Calculated properties

When TiRhAuZn (P4mm) is calculated with r2SCAN, the colour parameter L* is 76, the CIELAB a* is 4, the colour coordinate b* is 2 and the chroma C* is 4. When LuNiBC (P4/nmm) is calculated with r2SCAN, the colour parameter L* is 76, the CIELAB a* is 1, the colour coordinate b* is 0.00 and the chroma C* is 1. When ZnGa2Al4 (R-3m) is calculated with r2SCAN, the colour parameter L* is 96, the CIELAB a* is 0.00, the colour coordinate b* is 0.00 and the chroma C* is 0.00. We ran r2SCAN on BaAg$_{2}$P$_{2}$ (I4/mmm) and found that its colour parameter L* is 69, its CIELAB a* is 2, its colour coordinate b* is 6 and its chroma C* is 7. We ran r2SCAN on NdRhSn (P-62m) and found that its colour parameter L* is 77, its CIELAB a* is -6, its colour coordinate b* is 4 and its chroma C* is 7. When Y2CuZn3Ga4 (P-4m2) is calculated with r2SCAN, the colour parameter L* is 80, the CIELAB a* is -1, the colour coordinate b* is 2 and the chroma C* is 2. We ran r2SCAN on Ag2Au4Ga (C2/m) and found that its colour parameter L* is 90, its CIELAB a* is -2, its colour coordinate b* is 10 and its chroma C* is 10. When LaPO (Cmcm) is calculated with r2SCAN, the colour parameter L* is 55, the CIELAB a* is 25, the colour coordinate b* is -5 and the chroma C* is 26. When Y6Au2Zn (Immm) is calculated with r2SCAN, the colour parameter L* is 79, the CIELAB a* is 2, the colour coordinate b* is 4 and the chroma C* is 5. When Ta$_{2}$RhSe$_{6}$ (C2/m) is calculated with r²SCAN+rVV10, the colour parameter L* is 66, the CIELAB a* is -2, the colour coordinate b* is -5 and the chroma C* is 5. When Y6Zn2Ga (Immm) is calculated with r2SCAN, the colour parameter L* is 79, the CIELAB a* is 3, the colour coordinate b* is 5 and the chroma C* is 6. We ran r2SCAN on CaAu$_{2}$ (P6$_{3}$/mmc) and found that its colour parameter L* is 78, its CIELAB a* is -5, its colour coordinate b* is 0.00 and its chroma C* is 5.